* α-CdSO4 in Pmn2_1, +3% biaxial strain in the (001) plane: PET-OMAD-S (machine-learned potential) E(ε) − E(0) 8.403 meV atom⁻¹, average of the two in-plane principal stresses (tension taken as positive) 3.588 GPa
* Cd3STe2 in I-4m2, +2% biaxial strain in the (100) plane: DFT (PBE) E(ε) − E(0) 5.079 meV atom⁻¹, average of the two in-plane principal stresses (tension taken as positive) 1.330 GPa
* K3TaO8 in I-42m, +1.6% biaxial strain in the (001) plane: PET-OMAD-S (machine-learned potential) E(ε) − E(0) 2.330 meV atom⁻¹, average of the two in-plane principal stresses (tension taken as positive) 1.493 GPa
* AlB2-type TaB2 in P6/mmm, +1.5% biaxial strain in the (0001) plane: PET-OMat-S (machine-learned potential) E(ε) − E(0) 6.982 meV atom⁻¹, average of the two in-plane principal stresses (tension taken as positive) 7.819 GPa
* BN in P-6m2, -1.6% biaxial strain in the (0001) plane: GFN1-xTB (tight binding) E(ε) − E(0) 16.68 meV atom⁻¹, average of the two in-plane principal stresses (tension taken as positive) -18.75 GPa
* ordered Ba0.5Ca0.5TiO3 in Imm2, -2% uniaxial strain along [100]: DFT (PBE) E(ε) − E(0) 3.643 meV atom⁻¹, uniaxial stress σ (positive in tension) -4.499 GPa
* ordered Si1.5Sn0.25Ge0.25C in P1, +1% biaxial strain in the (001) plane, other dimensions held: PET-OMat-S (machine-learned potential) E(ε) − E(0) 2.624 meV atom⁻¹, average of the two in-plane principal stresses (tension taken as positive) 2.960 GPa
* Li2LuCl5 in I4/m, -2.25% uniaxial strain along [110], other dimensions held: WC E(ε) − E(0) 1.304 meV atom⁻¹, uniaxial stress σ (positive in tension) -0.858 GPa
* Cu2CdSnO4 in C2/m, -0.75% biaxial strain in the (001) plane: PBE+U+D3(BJ) E(ε) − E(0) 1.008 meV atom⁻¹, average of the two in-plane principal stresses (tension taken as positive) -1.452 GPa
* ordered CdHf0.5Ti0.5O3 in R3, +2% biaxial strain in the (0001) plane, other dimensions held: DFT (PBEsol) E(ε) − E(0) 12.99 meV atom⁻¹, average of the two in-plane principal stresses (tension taken as positive) 8.555 GPa
* ordered Sn0.25Ge0.5Si0.25 in Cm, +1.5% uniaxial strain along [100]: GFN1-xTB (tight binding) E(ε) − E(0) 1.638 meV atom⁻¹, uniaxial stress σ (positive in tension) 1.368 GPa
* SnMoS2Se2 in P-6m2, +3% biaxial strain in the (0001) plane, other dimensions held: rev-vdW-DF2 E(ε) − E(0) 22.37 meV atom⁻¹, average of the two in-plane principal stresses (tension taken as positive) 5.383 GPa
* ilmenite-type LiNbO3 in R-3, -1.2% biaxial strain in the (0001) plane: PET-OMat-S (machine-learned potential) E(ε) − E(0) 2.950 meV atom⁻¹, average of the two in-plane principal stresses (tension taken as positive) -3.451 GPa
* BaSrTi2O6 in Amm2, +2% biaxial strain in the (001) plane: DFT (PBEsol) E(ε) − E(0) 10.19 meV atom⁻¹, average of the two in-plane principal stresses (tension taken as positive) 6.678 GPa
* Zr5C2N3 in C2/m, +1.5% uniaxial strain along [100]: SevenNet-0 (machine-learned potential) E(ε) − E(0) 2.732 meV atom⁻¹, uniaxial stress σ (positive in tension) 4.572 GPa
* ordered Mg0.5Zn0.5Te in R3m, -0.5% uniaxial strain along [11-20]: vdW-DF-cx E(ε) − E(0) 0.128 meV atom⁻¹, uniaxial stress σ (positive in tension) -0.255 GPa
* ordered HfGe0.5Si0.5O4 in I-4, -1% biaxial strain in the (100) plane: MACE-MPA-0 (machine-learned potential) E(ε) − E(0) 2.485 meV atom⁻¹, average of the two in-plane principal stresses (tension taken as positive) -3.971 GPa
* CrCS in Pmn21, +1.6% biaxial strain in the (001) plane, other dimensions held: MACE-MPA-0 (machine-learned potential) (remark: doubtful: it relaxed to a cell whose proportions differ from the given one's by over 8%) E(ε) − E(0) 2.588 meV atom⁻¹, average of the two in-plane principal stresses (tension taken as positive) 1.956 GPa
* GeSi4 in R-3m, -0.5% biaxial strain in the (0001) plane: Tersoff (force field) E(ε) − E(0) 0.681 meV atom⁻¹, average of the two in-plane principal stresses (tension taken as positive) -1.065 GPa
* Ba2TiSnO6 in Amm2, +2% uniaxial strain along [001], other dimensions held: DFT (PBE) E(ε) − E(0) 2.919 meV atom⁻¹, uniaxial stress σ (positive in tension) 3.604 GPa
* RuIr5 in C2/m, -3.6% uniaxial strain along [001], other dimensions held: MACE-MPA-0 (machine-learned potential) E(ε) − E(0) 50.22 meV atom⁻¹, uniaxial stress σ (positive in tension) -33.06 GPa
* GaAlP2 in P3m1, -1% uniaxial strain along [1-100]: DFT (PBEsol) E(ε) − E(0) 0.840 meV atom⁻¹, uniaxial stress σ (positive in tension) -1.315 GPa
* CoCuRh4O8 in F-43m, -2.25% uniaxial strain along [001], other dimensions held: PET-OMat-S (machine-learned potential) E(ε) − E(0) 4.028 meV atom⁻¹, uniaxial stress σ (positive in tension) -5.075 GPa
* Ba4PbSn5O15 in P4/mmm, +4.5% shear strain between [100] and [001]: DFT (r2SCAN) E(ε) − E(0) 8.840 meV atom⁻¹, shear stress τ 4.483 GPa
* Pt2NCl in P-4m2, +1.6% biaxial strain in the (001) plane, other dimensions held: DFT (PBEsol) E(ε) − E(0) 6.299 meV atom⁻¹, average of the two in-plane principal stresses (tension taken as positive) 4.278 GPa
* ordered Sn0.375Ge0.625 in P3m1, +1% biaxial strain in the (0001) plane, other dimensions held: PET-OMat-S (machine-learned potential) E(ε) − E(0) 2.070 meV atom⁻¹, average of the two in-plane principal stresses (tension taken as positive) 1.134 GPa
* GeSi2N4 in R3m, +3% uniaxial strain along [0001], other dimensions held: GFN1-xTB (tight binding) E(ε) − E(0) 10.87 meV atom⁻¹, uniaxial stress σ (positive in tension) 11.86 GPa
* KCu2NbSe4 in Ama2, -2.4% biaxial strain in the (001) plane, other dimensions held: DFT (PBE) E(ε) − E(0) 4.640 meV atom⁻¹, average of the two in-plane principal stresses (tension taken as positive) -1.122 GPa
* Ga2AlAs3 in P-4m2, +4.5% biaxial strain in the (110) plane, other dimensions held: DFT (PBEsol) (remark: doubtful) E(ε) − E(0) 41.89 meV atom⁻¹
* Co6TiSiGe5 in P6mm, +0.75% uniaxial strain along [0001]: MACE-MPA-0 (machine-learned potential) E(ε) − E(0) 0.747 meV atom⁻¹, uniaxial stress σ (positive in tension) 2.427 GPa
* RuPtNi2Si4 in Pm, -1.5% uniaxial strain along [100]: PET-MAD-S 1.6 (machine-learned potential) E(ε) − E(0) 1.256 meV atom⁻¹, uniaxial stress σ (positive in tension) -2.134 GPa
* ordered Mg0.2Zn0.8O in C2/m, -1.5% biaxial strain in the (001) plane: DFT (PBEsol) E(ε) − E(0) 3.964 meV atom⁻¹, average of the two in-plane principal stresses (tension taken as positive) -4.503 GPa